formula & system & method & remark & ω$_{max}$(Γ) [1/cm] \\
\hline
A15 V$_{3}$Ir & +3% uniaxial deformation along [001] & r2SCAN meta-GGA & without LO-TO splitting & 342 \\